When GeTeSe (I2₁2₁2₁) is calculated with DD-r²SCANH with spin-orbit coupling, the difference between the lowest direct and fundamental band gaps (E_dir − Eg) in DD-r2SCANH is 0.34 eV.

We ran r²SCAN+rVV10 on Mg4Se3S (P-43m) and found that its average volume per atom is 25 A^3/atom.

When CsOs₁₆Si₁₄Sb₂ (Pmn2₁) is calculated with r2SCAN, the heat of formation is -0.2 eV/atom.

When Bi₂GaZrVO₉ (Cm) is calculated with HSE06, the computed smallest valence-to-conduction band separation at the same k-point is 2.80 eV and the computed Eg (with SOC) is 2.71 eV.

Experiment gives BiSeI (Pnma) a density of 7.16 g/cm³ (298 K, X-ray). When BiSeI (P3m1) is calculated with rev-vdW-DF2, the calculated density is 6.63 g/cc and the decomposition energy ΔEd (compound minus competing phases) is -12 meV per atom.

We ran r2SCAN on the (100) surface of CaRe2O8 (I-4) and found that its γ_surf is 0.4 J/m².

We ran r2SCAN on the (11-2) surface of Co5Ga (C2/m) and found that its γ_surf is 2.0 J/m².

We ran r²SCAN+rVV10, without spin-orbit coupling, averaged at 300 K, over all directions on Sr₂BiTaO₆ (P2₁/c) and found that its average hole effective mass is 0.60 m0.

We ran r²SCAN+rVV10 on Ta₁₄S₂₉ (P1) and found that its exfoliation energy per unit area is 18.6 meV/Å^2.

We ran r²SCAN+rVV10 on BaB₂O₄ (C2/c) and found that its magnetization M is 0.0 μB/atom.

When YAcO₃ (Pnma) is calculated with HSE06, the heat of formation is -3.6 eV/atom.

We ran r2SCAN on Ti6GaC5Sb (P21/m) and found that its average volume per atom is 12 A^3/atom.